First-principles data

Within HISS, a (100) film of HfO8TiV2 (roughly 10 angstroms thick, using the ordered phase's crystallographic axes, outermost oxygen atoms replaced by sulfur) is found to have a total magnetic moment per atom of 0.20 μ_B/atom.
Within PBEsol, Cu2FeS4Sn [I-42m] (remark: not the ground state) is found to have a total magnetic moment per atom of 0.47 μ_B/atom.
Within PBEsol, Fe2Ge (1 1 0) [I4/mmm] (10.8 Å thick film) is found to have a total magnetic moment per atom of 1.51 μ_B/atom.
ErSCl [Pmmn] was studied in rVV10, where its total magnetic moment per atom equals 1.00 μ_B/atom.
A (110) film of Pd2TaZn (around 8 angstroms thick, outermost palladium swapped out for cobalt) was studied in HSE06, where its total magnetic moment per atom equals 0.35 μ_B/atom.
Within HSE06, Co4NiPd (11-20) [P-6m2] (3.8 Å thick film) is found to have a total magnetic moment per atom of 1.55 μ_B/atom.
Within HISS, a (11-20) film of CrFrSe2 (roughly 8 angstroms thick, using the ordered phase's crystallographic axes, outermost francium atoms replaced by cesium) is found to have a total magnetic moment per atom of 0.75 μ_B/atom.
Within r2SCAN, SbSiV (1 0 0) [P4/nmm] (5.3 Å thick film) is found to have a total magnetic moment per atom of 0.45 μ_B/atom.
O4SnV [Cmmm] was studied in HSE06, where its total magnetic moment per atom equals 0.17 μ_B/atom.
Within SOGGA11, Al3Cu2PtTi4 [Amm2] is found to have a total magnetic moment per atom of 0.04 μ_B/atom.
Within r2SCAN, Co8FeNi3 (10-10) [P-31m] (11.1 Å thick film) is found to have a total magnetic moment per atom of 1.67 μ_B/atom.
Within r2SCAN+rVV10, F6MnSr [R-3m] is found to have a total magnetic moment per atom of 0.38 μ_B/atom.
Fe3Mn2Ni3Pt2 (1 1 0) [P4mm] (7.3 Å thick film) was studied in r2SCAN (remark: not the ground state), where its total magnetic moment per atom equals 2.07 μ_B/atom.
Within PBEsol, NiO2Rb3 (1 0 0) [P4_2/mnm] (12.5 Å thick film) is found to have a total magnetic moment per atom of 0.17 μ_B/atom.
inverse Heusler CoGeMn2 (1 1 0) [F-43m] (8.0 Å thick film) was studied in PBEsol (remark: doubtful: the run may have ended in a false, metastable or unconverged electronic or spin state), where its total magnetic moment per atom equals 1.16 μ_B/atom.
Within PBEsol, Co2Ni3Pd2 (11-20) [R3m] (5.1 Å thick film) is found to have a total magnetic moment per atom of 0.92 μ_B/atom.
Fe3Ta2V (10-10) [P6_3/mmc] (12.6 Å thick film) was studied in PBEsol, where its total magnetic moment per atom equals 0.46 μ_B/atom.
FeZn2 (1 1 0) [I4/mmm] (5.5 Å thick film) was studied in PBEsol, where its total magnetic moment per atom equals 0.77 μ_B/atom.
Within HSE06, FrTe2V (0 0 1) [C2/c] (11.3 Å thick film) is found to have a total magnetic moment per atom of 0.50 μ_B/atom.
Within HSE06, F4KMn (0 1 0) [P2_1/c] (11.5 Å thick film) is found to have a total magnetic moment per atom of 0.67 μ_B/atom.
PdV (1 0 0) [Pnma] (13.8 Å thick film) was studied in r2SCAN, where its total magnetic moment per atom equals 0.93 μ_B/atom.
CuNi5 (11-20) [P-6m2] (7.4 Å thick film) was studied in HSE06 (remark: doubtful: the cells may be in different spin or electronic states, so their differences needn't come from the stated change), where its total magnetic moment per atom equals 0.70 μ_B/atom.
O8SrV3 (1 1 0) [C2/m] (9.3 Å thick film) was studied in LDA, where its total magnetic moment per atom equals 0.08 μ_B/atom.
L12 MnNi3 was studied in OFR2, where its total magnetic moment per atom equals 1.27 μ_B/atom. Experimentally, it has a saturation moment per atom of 1.02 μB (atomically ordered).
Within r2SCAN, Mn2Co4PbSb [P4/mmm] is found to have a total magnetic moment per atom of 1.39 μ_B/atom.
Ni6PtZn2 (1 0 0) [C2/m] (15.1 Å thick film) was studied in HISS, where its total magnetic moment per atom equals 0.59 μ_B/atom.
Within PBEsol, Al8Co3MnNi4 [I4/mmm] is found to have a total magnetic moment per atom of 0.03 μ_B/atom.
Within HSEsol, CrKO6Os [P312] (remark: not the ground state) is found to have a total magnetic moment per atom of 0.33 μ_B/atom.
Within LDA, CsSe2V (0 0 1) [C2/c] (8.0 Å thick film) is found to have a total magnetic moment per atom of 0.49 μ_B/atom.
Within PBEsol, CuMoO4 [Cmcm] is found to have a total magnetic moment per atom of 0.17 μ_B/atom.
Mn4Rh4CoIr3Si4 [P-43m] was studied in PBEsol, where its total magnetic moment per atom equals 1.21 μ_B/atom.
The (100) surface of CoCuAl [P21/m] (11.5 Å film) was studied in r2SCAN+rVV10, where its total magnetic moment per atom equals 0.56 μ_B/atom.